Task: estimate the AMSET without the carriers' screening of phonons (r²SCAN's bands fitted to HSE06's, with spin-orbit coupling) result for Be4SeTe3 (P-4m2, #115).
Answer: mobility of electrons at 300 K by AMSET 408 cm²/(V s), peak power factor with electrons at 300 K by AMSET 7.7 μW/(cm K²), Seebeck coefficient with 10¹⁹ electrons per cm³ at 300 K by AMSET -205 μV/K, peak figure of merit with electrons at 300 K for an assumed lattice 0.18, mobility of electrons at 300 K by AMSET along the second-best axis 546 cm²/(V s) and rate at which polar phonons scatter electrons in the pure crystal at 300 K 7.7 per ps

Task: estimate the AMSET (r²SCAN's bands fitted to HSE06's, with spin-orbit coupling) result for CdMgTe4Zn2 (I-42m, #121).
Answer: mobility of electrons at 300 K by AMSET 411 cm²/(V s), peak power factor with electrons at 300 K by AMSET 6.5 μW/(cm K²), Seebeck coefficient with 10¹⁹ electrons per cm³ at 300 K by AMSET -99 μV/K, peak figure of merit with electrons at 300 K for an assumed lattice 0.16, mobility of electrons at 300 K by AMSET along the second-best axis 411 cm²/(V s) and rate at which polar phonons scatter electrons in the pure crystal at 300 K 28.9 per ps

Task: estimate the AMSET without the carriers' screening of phonons (r²SCAN's bands fitted to HSE06's, with spin-orbit coupling) result for AsCd2P3Sn2 (C2, #5).
Answer: mobility of electrons at 300 K by AMSET 3559 cm²/(V s), peak power factor with electrons at 300 K by AMSET 7.4 μW/(cm K²), Seebeck coefficient with 10¹⁹ electrons per cm³ at 300 K by AMSET -60 μV/K, peak figure of merit with electrons at 300 K for an assumed lattice 0.19, mobility of electrons at 300 K by AMSET along the second-best axis 3570 cm²/(V s) and rate at which polar phonons scatter electrons in the pure crystal at 300 K 5.9 per ps

Task: estimate the AMSET without the carriers' screening of phonons (r²SCAN's bands fitted to HSE06's, with spin-orbit coupling) result for Zn4Se3S (I-42m) (temperature: 300, bands: hse06, carriers: electrons, doping: 19).
Answer: mobility of electrons at 300 K by AMSET 388 cm²/(V s), mobility of electrons at 300 K by AMSET along the second-best axis 375 cm²/(V s), share of polar phonons in the pure crystal's scattering of electrons at 300 K 97 %, rate at which polar phonons scatter electrons in the pure crystal at 300 K 27.6 per ps, mobility with 10¹⁹ electrons per cm³ at 300 K by AMSET 176 cm²/(V s) and conductivity with 10¹⁹ electrons per cm³ at 300 K by AMSET 283 S/cm

Q: What does AMSET in r²SCAN with spin-orbit coupling give for InNaSe2 (R-3m, #166) (temperature: 300, carriers: electrons, doping: 19)?
A: The mobility of electrons at 300 K by AMSET is 49 cm²/(V s), the Seebeck coefficient with 10¹⁹ electrons per cm³ at 300 K by AMSET is -258 μV/K and the peak power factor with electrons at 300 K by AMSET is 22.1 μW/(cm K²).

Task: estimate the AMSET without the carriers' screening of phonons (r²SCAN's bands fitted to HSE06's, with spin-orbit coupling) result for Cu2O7Sr4 (P21/c, #14).
Answer: mobility of electrons at 300 K by AMSET 4 cm²/(V s), peak power factor with electrons at 300 K by AMSET 2.4 μW/(cm K²), Seebeck coefficient with 10¹⁹ electrons per cm³ at 300 K by AMSET -431 μV/K, peak figure of merit with electrons at 300 K for an assumed lattice 0.07, mobility of electrons at 300 K by AMSET along the second-best axis 5 cm²/(V s) and rate at which polar phonons scatter electrons in the pure crystal at 300 K 122.4 per ps

Task: estimate the AMSET, without screening, in r²SCAN with spin-orbit coupling result for Ga2SiTe (I-42d) (temperature: 300, carriers: electrons, doping: 19).
Answer: mobility of electrons at 300 K by AMSET 272 cm²/(V s), Seebeck coefficient with 10¹⁹ electrons per cm³ at 300 K by AMSET -344 μV/K and peak power factor with electrons at 300 K by AMSET 60.9 μW/(cm K²)

Q: What does AMSET without the carriers' screening of phonons (r²SCAN's bands fitted to HSE06's, with spin-orbit coupling) give for kesterite Ag2GeS4Zn?
A: The mobility of electrons at 300 K by AMSET is 261 cm²/(V s), the peak power factor with electrons at 300 K by AMSET is 3.1 μW/(cm K²), the Seebeck coefficient with 10¹⁹ electrons per cm³ at 300 K by AMSET is -122 μV/K, the peak figure of merit with electrons at 300 K for an assumed lattice is 0.09, the mobility of electrons at 300 K by AMSET along the second-best axis is 249 cm²/(V s) and the rate at which polar phonons scatter electrons in the pure crystal at 300 K is 25.8 per ps.

Task: estimate the AMSET in r²SCAN result for B1 calcia (temperature: 300, carriers: electrons, doping: 19).
Answer: mobility of electrons at 300 K by AMSET 68 cm²/(V s), Seebeck coefficient with 10¹⁹ electrons per cm³ at 300 K by AMSET -286 μV/K and peak power factor with electrons at 300 K by AMSET 19.8 μW/(cm K²)

Task: estimate the AMSET without the carriers' screening of phonons (r²SCAN's bands fitted to HSE06's, with spin-orbit coupling) result for Sb2TeS2 (R-3m).
Answer: mobility of electrons at 300 K by AMSET 206 cm²/(V s), peak power factor with electrons at 300 K by AMSET 16.2 μW/(cm K²), Seebeck coefficient with 10¹⁹ electrons per cm³ at 300 K by AMSET -227 μV/K, peak figure of merit with electrons at 300 K for an assumed lattice 0.40, mobility of electrons at 300 K by AMSET along the second-best axis 280 cm²/(V s) and rate at which polar phonons scatter electrons in the pure crystal at 300 K 39.0 per ps

Task: estimate the AMSET without the carriers' screening of phonons (r²SCAN's bands fitted to HSE06's, with spin-orbit coupling) result for P2S6SbTl (P21, #4).
Answer: mobility of electrons at 300 K by AMSET 5 cm²/(V s), peak power factor with electrons at 300 K by AMSET 1.5 μW/(cm K²), Seebeck coefficient with 10¹⁹ electrons per cm³ at 300 K by AMSET -320 μV/K, peak figure of merit with electrons at 300 K for an assumed lattice 0.04, mobility of electrons at 300 K by AMSET along the second-best axis 4 cm²/(V s) and rate at which polar phonons scatter electrons in the pure crystal at 300 K 280.5 per ps

Q: What does AMSET without the carriers' screening of phonons (r²SCAN's bands fitted to HSE06's, with spin-orbit coupling) give for GeSe2 (I-42d)?
A: The mobility of electrons at 300 K by AMSET is 27 cm²/(V s), the peak power factor with electrons at 300 K by AMSET is 6.0 μW/(cm K²), the Seebeck coefficient with 10¹⁹ electrons per cm³ at 300 K by AMSET is -324 μV/K, the peak figure of merit with electrons at 300 K for an assumed lattice is 0.16, the mobility of electrons at 300 K by AMSET along the second-best axis is 22 cm²/(V s) and the rate at which polar phonons scatter electrons in the pure crystal at 300 K is 75.7 per ps.
When GeSe2 (amorphous) is measured, the electron mobility is 0.14 cm²/(V s) (298 K, drift mobility).

Task: estimate the AMSET without the carriers' screening of phonons (r²SCAN's bands fitted to HSE06's, with spin-orbit coupling) result for chalcopyrite copper aluminium disulphide (I-42d, #122).
Answer: mobility of electrons at 300 K by AMSET 310 cm²/(V s), peak power factor with electrons at 300 K by AMSET 9.7 μW/(cm K²), Seebeck coefficient with 10¹⁹ electrons per cm³ at 300 K by AMSET -214 μV/K, peak figure of merit with electrons at 300 K for an assumed lattice 0.21, mobility of electrons at 300 K by AMSET along the second-best axis 345 cm²/(V s) and rate at which polar phonons scatter electrons in the pure crystal at 300 K 14.3 per ps

Q: What does AMSET without the carriers' screening of phonons (r²SCAN's bands fitted to HSE06's, with spin-orbit coupling) give for half-Heusler BiNiSc?
A: The mobility of electrons at 300 K by AMSET is 225 cm²/(V s), the peak power factor with electrons at 300 K by AMSET is 69.7 μW/(cm K²), the Seebeck coefficient with 10¹⁹ electrons per cm³ at 300 K by AMSET is -379 μV/K, the peak figure of merit with electrons at 300 K for an assumed lattice is 1.13, the mobility of electrons at 300 K by AMSET along the second-best axis is 225 cm²/(V s) and the rate at which polar phonons scatter electrons in the pure crystal at 300 K is 11.8 per ps.

Task: estimate the AMSET without the carriers' screening of phonons (r²SCAN's bands fitted to HSE06's, without spin-orbit coupling) result for Hg2S3Zn (Cmc21, #36) (temperature: 300, bands: hse06, carriers: electrons, doping: 18).
Answer: mobility of electrons at 300 K by AMSET 310 cm²/(V s), mobility of electrons at 300 K by AMSET along the second-best axis 319 cm²/(V s), share of polar phonons in the pure crystal's scattering of electrons at 300 K 96 %, rate at which polar phonons scatter electrons in the pure crystal at 300 K 43.0 per ps, mobility with 10¹⁸ electrons per cm³ at 300 K by AMSET 245 cm²/(V s) and conductivity with 10¹⁸ electrons per cm³ at 300 K by AMSET 39 S/cm

Task: estimate the AMSET without the carriers' screening of phonons (r²SCAN's bands fitted to HSE06's, with spin-orbit coupling) result for CuLa3O6 (P2/m, #10).
Answer: mobility of electrons at 300 K by AMSET 9 cm²/(V s), peak power factor with electrons at 300 K by AMSET 2.7 μW/(cm K²), Seebeck coefficient with 10¹⁹ electrons per cm³ at 300 K by AMSET -370 μV/K, peak figure of merit with electrons at 300 K for an assumed lattice 0.08, mobility of electrons at 300 K by AMSET along the second-best axis 7 cm²/(V s) and rate at which polar phonons scatter electrons in the pure crystal at 300 K 111.9 per ps

Task: estimate the AMSET without the carriers' screening of phonons (r²SCAN's bands fitted to HSE06's, with spin-orbit coupling) result for BiO6ScSr2 (P21/c, #14).
Answer: mobility of electrons at 300 K by AMSET 35 cm²/(V s), peak power factor with electrons at 300 K by AMSET 2.8 μW/(cm K²), Seebeck coefficient with 10¹⁹ electrons per cm³ at 300 K by AMSET -242 μV/K, peak figure of merit with electrons at 300 K for an assumed lattice 0.08, mobility of electrons at 300 K by AMSET along the second-best axis 36 cm²/(V s) and rate at which polar phonons scatter electrons in the pure crystal at 300 K 73.5 per ps

Q: What does AMSET in r²SCAN give for LS2 (Ccc2, #37) (temperature: 300, carriers: electrons, doping: 19)?
A: The mobility of electrons at 300 K by AMSET is 93 cm²/(V s), the Seebeck coefficient with 10¹⁹ electrons per cm³ at 300 K by AMSET is -205 μV/K and the peak power factor with electrons at 300 K by AMSET is 3.2 μW/(cm K²).

Task: estimate the AMSET without the carriers' screening of phonons (r²SCAN's bands fitted to HSE06's, with spin-orbit coupling) result for AgIn3P2Te2 (P-4m2, #115).
Answer: mobility of electrons at 300 K by AMSET 2317 cm²/(V s), peak power factor with electrons at 300 K by AMSET 6.1 μW/(cm K²), Seebeck coefficient with 10¹⁹ electrons per cm³ at 300 K by AMSET -63 μV/K, peak figure of merit with electrons at 300 K for an assumed lattice 0.16, mobility of electrons at 300 K by AMSET along the second-best axis 2384 cm²/(V s) and rate at which polar phonons scatter electrons in the pure crystal at 300 K 8.5 per ps

Task: estimate the AMSET without the carriers' screening of phonons (r²SCAN's bands fitted to HSE06's, with spin-orbit coupling) result for MgS3Zn2 (Cmc21, #36).
Answer: mobility of electrons at 300 K by AMSET 213 cm²/(V s), peak power factor with electrons at 300 K by AMSET 2.1 μW/(cm K²), Seebeck coefficient with 10¹⁹ electrons per cm³ at 300 K by AMSET -120 μV/K, peak figure of merit with electrons at 300 K for an assumed lattice 0.06, mobility of electrons at 300 K by AMSET along the second-best axis 218 cm²/(V s) and rate at which polar phonons scatter electrons in the pure crystal at 300 K 31.6 per ps

Q: What does AMSET without the carriers' screening of phonons (r²SCAN's bands fitted to HSE06's, with spin-orbit coupling) give for chalcopyrite magnesium germanium diarsenide?
A: The mobility of electrons at 300 K by AMSET is 2753 cm²/(V s), the peak power factor with electrons at 300 K by AMSET is 7.6 μW/(cm K²), the Seebeck coefficient with 10¹⁹ electrons per cm³ at 300 K by AMSET is -84 μV/K, the peak figure of merit with electrons at 300 K for an assumed lattice is 0.20, the mobility of electrons at 300 K by AMSET along the second-best axis is 2389 cm²/(V s) and the rate at which polar phonons scatter electrons in the pure crystal at 300 K is 4.9 per ps.

Q: What does AMSET in r²SCAN with spin-orbit coupling give for strontium zincate (Pnma, #62) (temperature: 300, carriers: electrons, doping: 19)?
A: The mobility of electrons at 300 K by AMSET is 93 cm²/(V s), the Seebeck coefficient with 10¹⁹ electrons per cm³ at 300 K by AMSET is -139 μV/K and the peak power factor with electrons at 300 K by AMSET is 3.3 μW/(cm K²).

Task: estimate the AMSET in r²SCAN result for orthorhombic neodymium gallium oxide (temperature: 300, carriers: electrons, doping: 19).
Answer: mobility of electrons at 300 K by AMSET 85 cm²/(V s), Seebeck coefficient with 10¹⁹ electrons per cm³ at 300 K by AMSET -160 μV/K and peak power factor with electrons at 300 K by AMSET 3.6 μW/(cm K²)

Task: estimate the AMSET without the carriers' screening of phonons (r²SCAN's bands fitted to HSE06's, with spin-orbit coupling) result for AgScSe2 (P3m1, #156) (temperature: 300, bands: hse06, carriers: electrons, doping: 19).
Answer: mobility of electrons at 300 K by AMSET 18 cm²/(V s), mobility of electrons at 300 K by AMSET along the second-best axis 20 cm²/(V s), share of polar phonons in the pure crystal's scattering of electrons at 300 K 90 %, rate at which polar phonons scatter electrons in the pure crystal at 300 K 98.5 per ps, mobility with 10¹⁹ electrons per cm³ at 300 K by AMSET 15 cm²/(V s) and conductivity with 10¹⁹ electrons per cm³ at 300 K by AMSET 24 S/cm